Compound & System & Functional & Result \\
\hline
reactant complex of the gas-phase reaction MoCp2 + SiF(OH)(OSiH3)2 → MoH(OSiF(OSiH3)2)Cp2 & triplet; second reactant: a molecular model of a silanol beside a fluoride; surface modeled: silica & ωB97X-D3(BJ) & H-O distance (bond that the reaction breaks) 0.98 Å; H-O Mayer bond order (bond that the reaction breaks) 0.87; Mo-H distance (bond that the reaction forms) 2.66 Å; Mo-H Mayer bond order (bond that the reaction forms) 0.06; Mo-O distance (bond that the reaction forms) 3.60 Å; Mo-O Mayer bond order (bond that the reaction forms) 0.00 \\
TS of the protolysis Si(NH$_2$)(OCH$_3$)$_3$(g) + NH$_3$(g) → Si(NH$_2$)$_2$(OCH$_3$)$_2$(g) + CH$_3$OH(g) & along the singlet reaction coordinate & ωB97X-D3(BJ) & H-O distance (forming bond) 1.24 Å; H-O Mayer bond order (forming bond) 0.43 \\